Calculated properties

When one additional O atom incorporated in an amorphous Ni₅₅W₄₅ matrix (in one cell, at the most stable site, with nearby atoms W 2.07, W 2.07, Ni 2.09, W 2.09, W 2.23 Å away) is calculated with r2SCAN (remark: a most stable site has a host atom moved to another place, and a lower one may have been missed; a learned potential made the glass), the vibrational frequency of O in the fixed host (lowest of three modes) is 340 cm⁻¹, the vibrational frequency of O in the fixed host (middle of three modes) is 398 cm⁻¹ and the vibrational frequency of O in the fixed host (highest of three modes) is 482 cm⁻¹.
When an O vacancy near the interface of amorphous Al2O3 on amorphous In3GaZn2O8 (1.3 Å into the amorphous Al2O3 from interface 1) is calculated with r2SCAN (remark: one site in one model; one charge is only metastable; the defect moves or rebonds away from this site; a lower state of another sort isn't counted; a lower structure may be missing; the same calculation in HSE06 missed its lab check), the transition level above valence band of amorphous In3GaZn2O8 (+2/+1) is 2.96 eV and the transition level above valence band of amorphous In3GaZn2O8 (+2/0) is 2.37 eV.
When the reaction SiH2I2* → SiH2I* + I* on Co/Si-terminated CoSi(100) precovered with 13.7 Si per nm² (1.17 nm² cell) is calculated with harmonic transition-state theory on RPBE//rev-vdW-DF2 (remark: the reactant is unbound in this method, so this means little), the log10 of the forward rate constant in s⁻¹ (200 °C) is 7.0, the log10 of the forward rate constant in s⁻¹ (300 °C) is 7.9 and the log10 of the forward rate constant in s⁻¹ (400 °C) is 8.5.
We ran PBEsol on HSE06 geometries on Sn replacing Hf complexed with La replacing Hf (Sn_Hf–La_Hf) in monoclinic hafnium oxide (charge 0, spin 1/2, about C1 symmetry, nucleus: Hf with 7 O at 2.02 to 2.30 Å, 2.16 Å from the atom with the most spin) (remark: the isotropic part lacks core polarization) and found that its isotropic ¹⁷⁷Hf hyperfine coupling a is -9.20 MHz and its axial ¹⁷⁷Hf hyperfine coupling b (A∥ = a + 2b) is 1.16 MHz.